First-principles data

- LiZn(CO3)(OH) (Pmn21), neutral H vacancy, H-rich: DFT (r2SCAN) ΔEf 3.09 eV
- cubic Ca3O12Te2Zn3 (Ia-3d, #230), neutral vacancy on the Ca sublattice (V_Ca), Ca-rich: DFT (r2SCAN) ΔEf 10.88 eV
- CaCuSeF (P4/nmm), neutral Se vacancy, Se-rich: DFT (r2SCAN) ΔEf 2.82 eV
- cubic Ba2CoO6W (Fm-3m, #225), neutral vacancy on the O sublattice (V_O), O-rich: r2SCAN+U ΔEf 5.91 eV
- orthorhombic MgO2Zn (Pmc21, #26), neutral vacancy on the O sublattice (V_O), 2b position, fractional coordinates (0.5, 0.33, 0.11), oxygen-rich conditions: DFT (r2SCAN) ΔEf 5.14 eV
- orthorhombic GaLaPt (Pnma, #62), neutral vacancy on the Ga sublattice (V_Ga), Ga-rich: DFT (r2SCAN) ΔEf 1.57 eV
- tetradymite (Bi2STe2), neutral vacancy on the S sublattice (V_S), S-rich: r2SCAN+rVV10 ΔEf 2.22 eV
- MnFe8 (I4/mmm), neutral Fe vacancy, site 8h at 0.33 0.33 0, Fe-rich: DFT (r2SCAN) ΔEf 1.73 eV
- GdTa3O9 (C2/m), neutral Ta vacancy, site 8j at 0.03 0.25 0.26, Ta-rich: DFT (r2SCAN) ΔEf 15.23 eV
- orthorhombic BaO3Ti (Amm2, #38), neutral vacancy on the Ba sublattice (V_Ba), Ba-rich: DFT (r2SCAN) ΔEf 9.65 eV
- orthorhombic GeOZr3 (Cmcm, #63), neutral vacancy on the Ge sublattice (V_Ge), Ge-rich: DFT (r2SCAN) ΔEf 3.63 eV
- trigonal Ga5La3O14Sn (P321, #150), neutral vacancy on the Sn sublattice (V_Sn), Sn-rich: DFT (r2SCAN) ΔEf 10.23 eV
- nevskite (BiSe) (P-3m1), neutral Se vacancy, site 2d at 1/3 2/3 0.06, Se-rich: r2SCAN+rVV10 ΔEf 1.99 eV
- hexagonal MoTe2 (P-6m2, #187), neutral vacancy on the Te sublattice (V_Te), tellurium-rich environment, 2h position, fractional coordinates 1/3, 2/3, 0.06: r2SCAN+rVV10 ΔEf 2.79 eV
- monoclinic CaF5Ti (C2/c, #15), neutral vacancy on the Ca sublattice (V_Ca), Ca-rich: r2SCAN+U ΔEf 7.15 eV
- SrBiO3 (P21/c), neutral Bi vacancy, site 2d at 0.5 0 0.5, Bi-rich: DFT (r2SCAN) ΔEf 3.98 eV